Calculated properties

| Formula | Symmetry | Case | Method | Remark | Result |
|---|---|---|---|---|---|
| α-quartz SiO₂ | No. 154 | B–Cu defect pair (B_Si–Cuᵢ), total magnetic moment 1 μB for q = -1 and 0 μB for q = -2, metastable configuration at q = -2 | HISS + one-dimensional multiphonon theory with HSE06 coupling | one charge is never the lowest (negative U); the repulsion is overstated; such values missed their lab check badly, and real capture can be far faster | σn(T = 300 K) for direct multiphonon capture of an electron at a defect of charge -1 3e-18 cm² |
| short-circuited TiN(111)/Hf₀.₅Zr₀.₅O₂(001)/TiN(111) capacitor with a polar Pca2_1 film and Ti-terminated electrodes | - | 8 cation planes thick, ordered alloy, rock-salt TiN strained to fit the film, abrupt single-domain model, polarization counted from cubic fluorite, with W in place of all the outermost cations and 1 O added for each outermost cation at its top interface, polarized toward the top interface | RPBE on r2SCAN+rVV10 geometries | not checked against measurements; sensitive to spin; the reference film became distorted at an interface | top-contact Schottky barrier for electrons minus that of the stoichiometric contact 1.76 eV |